Simulation summary

We ran HSE on Sr6ZrO8 [Fm-3m] (at 8 GPa) and found that its computed band-gap energy is 5.44 eV.